{"compound": "GeTeSe", "space_group": "Cc", "method": "r2SCAN+rVV10", "V/N [Å3/atom]": 30.7}
{"compound": "rhombohedral Re3Ge", "space_group": "R-3c", "method": "DFT (r2SCAN)", "V/N [Å3/atom]": 15.2}
{"compound": "Pt3AgO", "space_group": "P2/m", "method": "DFT (r2SCAN)", "V/N [Å3/atom]": 14.7}
{"compound": "orthorhombic Fe4CrLu2Ca3C10", "space_group": "Amm2", "method": "DFT-PBEsol", "V/N [Å3/atom]": 11.9}
{"compound": "LaAu3Zn5", "space_group": "P4/mmm", "method": "DFT (r2SCAN)", "V/N [Å3/atom]": 18.2}
{"compound": "Fe2VO5", "space_group": "C2/c", "method": "r2SCANh", "V/N [Å3/atom]": 12.1}
{"compound": "LiMn5Te6", "space_group": "P-31m", "method": "DFT (r2SCAN)", "V/N [Å3/atom]": 24.1}
{"compound": "orthorhombic NiBi2SrSe5", "space_group": "Pnma", "method": "DFT (r2SCAN)", "V/N [Å3/atom]": 26.4}
{"compound": "orthorhombic Be3Bi2Cl12", "space_group": "Amm2", "method": "rev-vdW-DF2", "V/N [Å3/atom]": 27.1}
{"compound": "triclinic MoGa2Se6", "space_group": "P1", "method": "r2SCAN+rVV10", "V/N [Å3/atom]": 24.6}
{"compound": "cubic WSc3O6", "space_group": "Ia-3", "method": "r2SCAN+U", "V/N [Å3/atom]": 12.0}
{"compound": "AgRuO(PO4)", "space_group": "Pmc21", "method": "r2SCAN+rVV10", "V/N [Å3/atom]": 11.5}
{"compound": "orthorhombic GaY2N3", "space_group": "Pnma", "method": "DFT (r2SCAN)", "V/N [Å3/atom]": 13.0}
{"compound": "tetragonal Zn2SrAsP", "space_group": "I4mm", "method": "DFT (r2SCAN)", "V/N [Å3/atom]": 20.9}
{"compound": "trigonal SnPt3Se6", "space_group": "P3m1", "system": "without spin polarization", "method": "r2SCAN+rVV10", "V/N [Å3/atom]": 21.6}
{"compound": "AcTaO4", "space_group": "C2/c", "method": "DFT (r2SCAN)", "V/N [Å3/atom]": 14.8}
{"compound": "tetragonal AgFe5Se2", "space_group": "P4/mmm", "method": "r2SCAN+rVV10", "V/N [Å3/atom]": 18.2}
{"compound": "cubic Ti3MgB", "space_group": "Pm-3m", "method": "DFT (r2SCAN)", "V/N [Å3/atom]": 16.5}
{"compound": "orthorhombic MgNa2S2", "space_group": "Ibam", "method": "hybrid DFT (HSE06)", "V/N [Å3/atom]": 22.6}
{"compound": "orthorhombic VThO3", "space_group": "Pnma", "method": "r2SCAN+U", "V/N [Å3/atom]": 12.7}
{"compound": "orthorhombic SnInNb", "space_group": "Fddd", "method": "DFT (r2SCAN)", "V/N [Å3/atom]": 23.2}
{"compound": "BaCoPd4", "space_group": "P-6m2", "method": "DFT-PBEsol", "V/N [Å3/atom]": 18.2}
{"compound": "orthorhombic Al2ZnSi2", "space_group": "Cmcm", "method": "DFT (r2SCAN)", "V/N [Å3/atom]": 17.5}
{"compound": "hexagonal FeMn3BaF11", "space_group": "P63", "method": "PBE0", "V/N [Å3/atom]": 14.2}